Sc4PtIn3 (P4/mmm), (110) surface, 6.8 Å film / BEEF-vdW (remark: doubtful: it includes the strain energy of another functional's geometry) / surface energy 1.02 J/m2
YB6 (Pm-3m), C substituting for B, 1 in 24 / HSE06 / density of states within about 0.4 eV of the Fermi level 0.109 states/eV per atom
CrO$_{2}$Sn (P6$_{3}$/mmc), neutral Sn-on-Cr antisite (Sn$_{Cr}$), relative to the pure elements, supercell of 32 atoms / r2SCAN+rVV10 (remark: doubtful: it includes the strain energy of another functional's geometry) / defect formation energy 2.51 eV
fluorite-type Al$_{2}$Pt / r2SCAN / density of states within about 0.2 eV of the Fermi level 0.379 states/eV per atom / mean Fermi velocity 10.34 10⁵ m/s
Cl$_{4}$Cs$_{2}$O$_{2}$Ru (I4/mmm) / r2SCAN / hole mass (harmonic mean over directions) 3.552 m_e
(100) NiRuScSi$_{2}$ surface (I-4m2), thickness t = 5.8 Å / optPBE-vdW / work function 4.63 eV
Hf4Co7Ge6 (Im-3m), Ti substituting for Hf, 1 in 8 / r2SCAN / lattice constant a 7.757 Å / mean distance from the doped site to its 12 nearest neighbours 2.734 Å / change in volume per atom -0.855 %
ordered GaTe$_{0.25}$Se$_{0.75}$ (P6$_{3}$mc), Ge substituting for Ga (Ge$_{Ga}$) (site 1 of 4), doped with 4.17% germanium / r2SCAN+D3(BJ) (remark: doubtful) / net spin moment of the cell 0.251 μB / largest spin moment on one atom 0.045 μB
SrPt2Zn4 (P42/mnm), neutral Sr interstitial, 28-atom cell / PBEsol / density of states within about 0.4 eV of the Fermi level 0.296 states/eV per atom
Ge$_{8}$S$_{3}$Se$_{3}$Te$_{2}$ (Cm) / rVV10 / hole mass (harmonic mean over directions) 0.752 m_e / shear modulus (Hill average) 12.99 GPa / Young's modulus (Hill average) 33.44 GPa / Poisson's ratio (Hill average) 0.287
In$_{3}$Lu$_{3}$Se$_{4}$Te$_{2}$ (P1) / PBEsol (remark: doubtful: it relaxed to a cell whose proportions differ from the given one's by over 8%) / mean electron mass 0.28 m_e
CuMgS$_{4}$Sn (Imma) / r2SCAN / lattice constant a 7.235 Å / lattice constant b 7.449 Å / lattice constant c 10.31 Å
Mo$_{3}$S$_{6}$Se$_{2}$V (Pm), neutral Se vacancy (Vac$_{Se}$) (next to 1 Mo and 2 V), relative to the pure elements, supercell of 24 atoms / rVV10 / defect formation energy 1.90 eV
Fe$_{6}$Ni$_{5}$Pt (Cmmm), neutral Fe vacancy (V$_{Fe}$) (next to 4 Fe, 6 Ni and 2 Pt), 36-atom supercell / optPBE-vdW / density of states within about 0.4 eV of the Fermi level 0.877 states/eV per atom / spin polarisation near the Fermi level -42.67 % / net spin moment of the cell 55.85 μB / largest spin moment on one atom 2.758 μB
2H-NbSe$_{2}$ (P6$_{3}$/mmc) / PBEsol+DMFT / largest lasting moment of a d shell in the paramagnet 0.291 μB / largest instantaneous moment of a d shell 1.713 μB
(10-10) Fe$_{3}$Sc$_{2}$Si surface (P6$_{3}$/mmc), thickness t = 8.5 Å / PBEsol / surface energy 2.34 J/m2
CaF$_{4}$V (I4$_{1}$md) / RS-DDH / computed widest gap near the Fermi level 5.440 eV / computed gap between filled and empty levels 5.440 eV / largest spin moment on one atom 2.459 μB
Ruddlesden–Popper Sr3Ti2O7 (I4/mmm), Rb substituting for Sr (12-fold site), 1 in 6 / PBEsol / net spin moment of the cell 0.988 μB / largest spin moment on one atom 0.159 μB
Co5Pt2 (C2/m) / PBEsol / energy of formation -0.04 eV/atom
H$_{4}$NiRb$_{2}$ (I4/mmm) / r2SCAN / volume 19.8 Å³/atom
δ1-MoN, La substituting for Mo (La$_{Mo}$), doped with 25% lanthanum / PBEsol+DMFT / largest lasting moment of a d shell in the paramagnet 0.103 μB / largest instantaneous moment of a d shell 1.681 μB
Se$_{2}$Te$_{2}$TiZr (P2/m) / OFR2 (remark: doubtful: it includes the strain energy of another functional's geometry) / energy of formation -1.10 eV/atom
(100) Cu$_{5}$Sn surface (Cmmm), thickness t = 3.8 Å / r2SCAN / mean distance to the nearest neighbour 2.463 Å / distance between the film's outermost nuclei 2.914 Å / shortest distance between two atoms 2.394 Å
Hg3Zn4Te7 (mercury zinc telluride) (P1), substitutional boron on the zinc site (site 2 of 4), 1-in-8 replacement / r2SCAN+D3(BJ)-ATM (remark: doubtful) / substitution energy 3.43 eV
AgCaSi$_{2}$Zn (I-4m2), Cd substituting for Ag (Cd$_{Ag}$), 1 out of 5 / HSE06 / density of states within about 0.4 eV of the Fermi level 0.149 states/eV per atom
Sb$_{2}$Se$_{2}$Te (R-3m) / r2SCAN+D3(BJ) / lattice constant a 4.112 Å / lattice constant c 29.65 Å; vs measured: a = 4.105 Å (tetradymite type)
(110) GeMgN$_{2}$ surface (I-42d), thickness t = 8.3 Å / PBEsol / surface energy 1.87 J/m2
OSc$_{6}$Sn$_{2}$ (Fm-3m) / PBEsol (remark: without LO-TO splitting) / top optical phonon 408 cm-1
SnGe4Si (P1), Pb substituting for Sn (next to 2 Ge and 2 Si), 1 in 4 / r2SCAN / substitution energy 0.58 eV
(100) AsCuSe$_{2}$ surface (Pna2$_{1}$), thickness t = 3.8 Å / r2SCAN / surface energy 0.12 J/m2
(110) CoIr$_{3}$Si$_{2}$ surface (Pmc2$_{1}$), thickness t = 3.5 Å / r2SCAN (remark: doubtful: it includes the strain energy of another functional's geometry) / surface energy 2.31 J/m2
CuAgZnSiSe2Te2 (C2) / BEEF-vdW / energy of formation -0.24 eV/atom